Compound & Space group & System & Functional & Remark & Result \\
\hline
YScInN$_{3}$ & C2 & Pb incorporated on the In sublattice (Pb$_\text{In}$) (site 1 of 2), 1 in 6 & GGA-PBEsol & doubtful & net spin magnetisation per cell 0.468 μB; highest spin magnetic moment among all atomic sites 0.079 μB \\
Ag7Cu2 & C2/m & - & PET-MAD-S 1.6 (machine-learned potential) & - & cell volume per atom 16.1 Å³ per atom \\
Hf$_{2}$Ga$_{2}$Al & Fdd2 & neutral N at an interstitial site (N$_\text{i}$), 30-atom cell & r2SCAN+rVV10 & - & N(E) within ~0.4 eV of E$_{F}$ 0.368 states/eV per atom \\
AuGaS$_{2}$(11-20) & R-3m & 7.2 Å film & optB86b-vdW & - & ionization energy 6.18 eV \\
MgZnO$_{2}$(001) & I4$_{1}$/amd & 10.6 Å film & GGA-PBEsol & - & E$_{surf}$ 0.86 J/m^2 \\
NbRh & - & (101) film, about 11 Å thick, with Ta for the outermost Nb & HSE06 & - & N(E) within ~0.2 eV of E$_{F}$ 0.467 states/eV per atom \\
NaBa$_{4}$Ta$_{3}$O$_{12}$ & Im-3m & - & GGA-PBEsol & - & bulk modulus K 137 GPa \\
Cu$_{2}$InGaSe$_{2}$Te$_{2}$(100) & C2 & 14.7 Å film & HSE06 & - & mean nearest-neighbour distance 2.498 Å; z$_{max}$ − z$_{min}$ of the slab's atomic positions 15.05 Å; minimum distance between any two atoms 2.338 Å \\
Ag$_{2}$Te$_{3}$S(010) & Cc & 12.0 Å film & GGA-PBEsol & - & mean nearest-neighbour distance 2.616 Å; z$_{max}$ − z$_{min}$ of the slab's atomic positions 11.64 Å; minimum distance between any two atoms 2.451 Å \\
Ca$_{3}$ScAu$_{4}$ & P4/mmm & - & r²SCAN & - & lattice parameter a 3.527 Å; c-axis lattice parameter 14.40 Å; D$_{calc}$ 8.832 g/cc; mean nearest-neighbour distance 3.032 Å; mean separation ⟨d⟩ between gold and its 8 closest neighbors 3.067 Å \\
Ni$_{3}$GeSi$_{2}$(001) & P2$_{1}$/m & 7.9 Å film & GGA-PBEsol & - & calculated bandgap 0.00 eV \\
Sc$_{2}$TiRu$_{3}$Si$_{3}$ & Cm & Ni incorporated on the Si sublattice (Ni$_\text{Si}$) (next to 3 Ru, 4 Sc and 2 Ti), 1 in 9 & GGA-PBEsol & doubtful: it relaxed to a cell whose proportions differ from the given one's by over 8% & substitution energy E$_{sub}$ 1.64 eV \\
PdZn$_{8}$ & I4/mmm & - & GGA-PBEsol & - & cell volume per atom 13.7 Å³ per atom \\
Sr$_{2}$AuSb(110) & Fm-3m & 11.0 Å film & HSE06 & - & electron affinity 2.64 eV \\
Ba$_{8}$GaFe$_{3}$Se$_{4}$ & Cm & - & r²SCAN & - & N(E) within ~0.4 eV of E$_{F}$ 0.579 states/eV per atom; spin polarisation of the electronic states near the Fermi level -16.60 %; highest spin magnetic moment among all atomic sites 2.900 μB; Ba$_{2}$GaSe–Ba$_{2}$FeSe mixing energy (Cmcm endmembers as reference) -15.75 meV atom⁻¹ \\
Pr2SOTe & F222 & - & GGA-PBEsol & - & magnetization M 0.80 μ_B/atom \\
Pt$_{2}$NiAl$_{3}$ & P-4m2 & Zn incorporated on the Pt sublattice (Zn$_\text{Pt}$), 1 in 8 & r²SCAN & - & substitution energy E$_{sub}$ 2.34 eV \\
Al$_{5}$P$_{3}$As$_{2}$(100) & C2 & 8.8 Å film & r²SCAN & - & ionization energy 5.37 eV \\
WPt$_{6}$Au & P4/mmm & neutral W antisite on the Au site (W$_\text{Au}$), 32-atom cell, from the pure elements & PET-MAD-S 1.6 (machine-learned potential) & - & formation enthalpy 0.10 eV \\
Hf$_{3}$ZrO$_{8}$ & Pm & neutral Zr vacancy defect (Vac$_\text{Zr}$), 48-atom cell & DD-PBE0 & - & calculated largest energy gap near the Fermi level 2.637 eV; calculated electronic gap between occupied and empty levels 0.448 eV; net spin magnetisation per cell 4 μB; highest spin magnetic moment among all atomic sites 0.834 μB \\
Cu$_{2}$ZnSiSe$_{3}$Te & Cm & neutral Zn antisite on the Si site (Zn$_\text{Si}$), 32-atom cell, from the pure elements & mBEEF & doubtful: it includes the strain energy of another functional's geometry & formation enthalpy 0.02 eV \\
Pt$_{4}$Cu$_{3}$Al & C2/m & Au incorporated on the Pt sublattice (Au$_\text{Pt}$), 1 in 16 & GGA-PBEsol & - & substitution energy E$_{sub}$ 0.37 eV \\
V$_{5}$WRu$_{4}$(101) & P4/mmm & 11.7 Å film & HSE06 & - & N(E) within ~0.2 eV of E$_{F}$ 0.546 states/eV per atom \\
InGa$_{2}$Sn(100) & P4/nmm & 4.9 Å film & HSE06 & doubtful & N(E) within ~0.2 eV of E$_{F}$ 0.470 states/eV per atom \\